Computed values

Within PBEsol ΔSCF on r2SCAN+rVV10 geometries, a surface W atom (bonded to 10 W, and to C and Ru of the adsorbate; 0.1 Å above the adsorbate-free surface's top heavy atom) beside the adsorbed product of the step Ru(dmbd)(CO)3 → Ru(dmbd)(CO)2* + CO* (dmbd = 2,3-dimethylbutadiene) on pristine tungsten (110) substrate (at a coverage of 0.88/nm²) (remark: its lab check passed, but had no case like this; the product may have lower forms) is found to have an E$_B$(W 4f7/2) (E$_F$ = 0, calibrated to one experimental line) of 31.25 eV and a XPS chemical shift of W 4f7/2 from the substrate component of -0.14 eV.